DFT results

SmPdCu4 (R3m, rhombohedral)
functional: r2SCAN
remark: 4f moments left out
net magnetic moment μ: 0.0 μB/atom

Bi in Si(001) at +1.5% strain under Sb at Δμ = −0.46 eV
functional: LDA
surface energy γ: 0.908 J m-2
Δμ at which the surface clears: -0.933 eV
average surface stress: 0.198 N/m
distance from a phase boundary: 0.47 eV
segregation energy E_seg: -1.67 eV

ZrCl4 (Pca21, orthorhombic)
functional: r2SCAN+rVV10
net magnetic moment μ: 0.0 μB/atom

KNaCa2H6 (Pmc21, orthorhombic)
functional: r2SCAN
formation energy per atom: -0.4 eV atom⁻¹

BaRu4B4(110) slab (P42/n, tetragonal)
functional: r2SCAN
WF: 2.3 eV

vacancy on a fourfold site neighboring Ti in HfO2 for Δμ(O) = −2 eV
functional: r2SCAN (Freysoldt)
thermal ionization energy of the first trapped electron: 2.04 eV
lattice relaxation energy for the first electron: 1.07 eV
vertical trap depth of the first electron: 3.11 eV
U value of the defect: 0.343 eV

NaAlSi2O6 jadeite
functional: r2SCAN+U, scaled to measurement
Mn⁴⁺ ²E line position calculated with r²SCAN+U: 1.80 eV

boron-doped 4H-SiC with a doping concentration of 10^18 cm⁻³, grown at 2025 °C, an anion share of 1 and a hydrogen pressure of 10^−0.5 bar
functional: r2SCAN
remark: hydrogen from H2 or its compound with the anion, whichever gives it the lower chemical potential
log10 hole carrier concentration (cm-3): 17.41
acceptor level E_A: 0.165 eV
supersaturation expressed as a chemical potential difference: -1.05 eV

MgSn2O5 (Cmcm, orthorhombic)
functional: HSE06
computed minimum direct band gap: 3.82 eV

Rb2CdO2 (Pbcn, orthorhombic), hydrogen at an interstitial site
functional: the study of a defect (r2SCAN, against HSE06's band edges)
ΔE_f of the defect at midgap under optimal growth conditions for its formation: 0.44 eV
E_f(H_i⁺) at the VBM referenced to H2(g): -1.32 eV

Er2NiSn6 (Cmmm, orthorhombic)
functional: r2SCAN
atomic volume: 24 Å³/atom

thiogallate-type CdAl2S4
functional: PBEsol
ρ_calc: 3.16 g cm⁻³
experimental value: density = 3.06 g/cm³ (thiogallate)

Si grown at 720 °C and doped with B to 10^18 cm⁻³
functional: HSE (25% exact exchange in Si, 33% in Ge) defect energies with mass action
log10 hole carrier concentration (cm-3): 17.95
solid solubility as log10(atoms/cm³): 18.42
supersaturation expressed as a chemical potential difference: -0.129 eV

KCu2Si (P63/mmc)
functional: r2SCAN
net magnetic moment μ: 0.0 μB/atom

YPS4(001) slab (C2/m, monoclinic)
functional: r2SCAN+rVV10
ionisation energy: 6.7 eV

CuZn2TeI3 (Pmm2, orthorhombic)
functional: HSE06+D3
computed band gap: 1.9 eV